First-principles data

When the reaction cyclo[C(CH3)(O)CHCHCHCH]* → (MeCp)* + O* on Ru(0001) is calculated with r2SCAN+rVV10//rev-vdW-DF2 (remark: the same calculation in rev-vdW-DF2 missed its lab check), the ETS − EIS, with the adsorbed reactant as initial state is 0.16 eV.
We ran r2SCAN+rVV10//rev-vdW-DF2 on the surface reaction CH2CCHC(CH2)O_ads → CH2CCHCCH2_ads + O_ads on single-crystal Mo(111) (remark: the same calculation in rev-vdW-DF2 missed its lab check) and found that its ETS − EIS, with the adsorbed reactant as initial state is 1.01 eV.